| Crystal | Space group | Method | Theoretical band gap [eV] | experimental value |
|---|---|---|---|---|
| TiNiGe | P-6m2 | HSE | 0.00 | - |
| WIrCu | P4/nmm | HSE | 0.00 | - |
| LiNbO3-type ZnSnO₃ | R3c | SCAN | 1.88 | band gap = 3.4 eV |
| TiAuZn | P4mm | HSE | 0.00 | - |